Calculated properties

- alumina in R3m, biaxially strained by +1.5% in the (0001) plane: N12-SX computed band gap E_g 6.28 eV; vs measured: unstrained Al2O3 (sapphire, R-3c): band gap 9.0 eV
- SnCoCa in P4/nmm: HISS computed band gap E_g 0.00 eV
- NbTa3N2 in P3m1: PBEsol+DMFT computed band gap E_g 0.00 eV
- CuCoEr in Imma: HSE12 (remark: doubtful: it relaxed to a cell whose proportions differ from the given one's by over 8%) computed band gap E_g 0.00 eV
- 4H-zinc sulfide, pressure: 2.5 GPa: DD-RSH-CAM computed band gap E_g 4.07 eV; vs measured: ZnS (4H, P63mc) at ambient pressure: band gap 3.85 eV
- tetragonal germanium disulfide in I-42d: HSE06+D3(BJ) computed band gap E_g 3.61 eV; vs measured: GeS2 (amorphous): optical gap 3.07 eV (298 K, Tauc gap)
- FeB2 in Pnma, at 10 GPa: LDA computed band gap E_g 0.43 eV
- CrMoVW in P4mm: r2SCAN computed band gap E_g 0.00 eV
- CrGeF6 in R-3: HISS (remark: doubtful: this method may have relaxed the cell to another structure than the given one) computed band gap E_g 4.94 eV
- AlCo2FeC in P4/mmm: PBEsol computed band gap E_g 0.00 eV
- mercury(II) molybdate in C2/c: HSE06 computed band gap E_g 3.81 eV
- GaAgCsFrCl6 in F-43m, at the lattice parameters of FrCsAgInCl6: N12-SX computed band gap E_g 2.35 eV